{"compound": "wurtzite CdSe (P63mc) with Br on 1.39% of the Se sites (2.4×10²⁰ cm⁻³)", "system": "periodic array of neutral dopants, at the undoped r2SCAN+rVV10 lattice, no spin-orbit coupling", "method": "TASK on r2SCAN geometries", "remark": "not checked against measurements", "impurity scattering potential for electrons (rms matrix element times cell volume) at q = 0.30 Å⁻¹ and 0.56 eV from the conduction band edge [eV Å³]": 140}